DFT results

a shorted capacitor of monoclinic (P21/c) Hf0.5Zr0.5O2 (001) between Rh(110) electrodes (8 cation planes thick, ordered alloy, clamped to the polar phase's lattice, twofold axis a along the polar phase's long axis, fcc Rh strained to fit the film, abrupt single-domain model, at the wider of its two interfaces) was studied in r²SCAN+rVV10 (remark: not checked against measurements), where its area-normalised count of contacts from film oxygen to electrode rhodium equals 7.6 per nm², its closest O(film)···Rh(electrode) contact equals 1.96 Å, its mean interfacial bond length between film O and electrode Rh equals 2.07 Å, its area-normalised count of contacts from film hafnium to electrode rhodium equals 11.4 per nm², its closest Hf(film)···Rh(electrode) contact equals 2.82 Å and its mean interfacial bond length between film Hf and electrode Rh equals 3.23 Å.